Computed values

B4Na3O12Y3 (space group P63mc); r2SCAN; Na RMS displacement per axis at 298 K 0.125 Å; Y RMS displacement per axis at 298 K 0.074 Å; B RMS displacement per axis at 298 K 0.082 Å; O RMS displacement per axis at 298 K 0.104 Å
Cs3Ac3ThSe8 (space group R-3m); r²SCAN+rVV10; Cs RMS displacement per axis at 298 K 0.156 Å; Ac RMS displacement per axis at 298 K 0.107 Å; Th RMS displacement per axis at 298 K 0.099 Å; Se RMS displacement per axis at 298 K 0.114 Å
AgAuNiO4 (space group Imma); r²SCAN+U; Ag RMS displacement per axis at 298 K 0.116 Å; Ni RMS displacement per axis at 298 K 0.083 Å; Au RMS displacement per axis at 298 K 0.077 Å; O RMS displacement per axis at 298 K 0.097 Å
AsRhS (space group P213); r2SCAN; Rh RMS displacement per axis at 298 K 0.053 Å; As RMS displacement per axis at 298 K 0.057 Å; S RMS displacement per axis at 298 K 0.060 Å
mullite-type Mn2NdO5; r²SCAN+U; Nd RMS displacement per axis at 298 K 0.060 Å; Mn RMS displacement per axis at 298 K 0.058 Å; O RMS displacement per axis at 298 K 0.072 Å
NS3Tb3 (space group Pnma); r2SCAN; Tb RMS displacement per axis at 298 K 0.081 Å; N RMS displacement per axis at 298 K 0.080 Å; S RMS displacement per axis at 298 K 0.088 Å
GaLi5S4 (space group P21/m); r2SCAN; Li RMS displacement per axis at 298 K 0.163 Å; Ga RMS displacement per axis at 298 K 0.105 Å; S RMS displacement per axis at 298 K 0.112 Å
BiFO2Sr (space group P21/m); r2SCAN; Sr RMS displacement per axis at 298 K 0.098 Å; Bi RMS displacement per axis at 298 K 0.101 Å; O RMS displacement per axis at 298 K 0.117 Å; F RMS displacement per axis at 298 K 0.128 Å